DFT results

1. h-BN (space group P63/mmc), -3% uniaxial strain along [1-100]: rev-vdW-DF2 computed band gap 3.5 eV; vs measured: unstrained BN (hexagonal, P63/mmc): band gap = 5.8 eV (298 K)